Within LDA against the same mixture relaxed again, K2PbHgS4 in #121 (compare: mixture) is found to have an E(compound) − E(competing-phase mixture) in DFT-LDA of 90 meV per atom.
LiLaAg15Ga8Al7Se32 in #3 (compare: mixture) was studied in LDA against the same mixture relaxed again, where its E(compound) − E(competing-phase mixture) in DFT-LDA equals 29 meV per atom.
Within LDA against the same mixture relaxed again, Re23OsAl24Si24 in #38 (compare: mixture) is found to have an E(compound) − E(competing-phase mixture) in DFT-LDA of 47 meV per atom.
Hf4Zr16O37S in P1 (compare: mixture) was studied in LDA against the same mixture relaxed again, where its E(compound) − E(competing-phase mixture) in DFT-LDA equals 100 meV per atom.
Within LDA against the same mixture relaxed again, Mn2InN in P63/mmc (compare: mixture) is found to have an E(compound) − E(competing-phase mixture) in DFT-LDA of -14 meV per atom.
Sc4Hf2Ta4SnC8 in P2/m (compare: mixture) was studied in LDA against the same mixture relaxed again, where its E(compound) − E(competing-phase mixture) in DFT-LDA equals 58 meV per atom.
Within LDA against the same mixture relaxed again, LaCo3Ni2 in #191 (compare: mixture) is found to have an E(compound) − E(competing-phase mixture) in DFT-LDA of 83 meV per atom.
Within LDA against the same mixture, Tb6Mg23 in #225 (compare: mixture) is found to have an E(compound) − E(competing-phase mixture) in DFT-LDA of 39 meV per atom.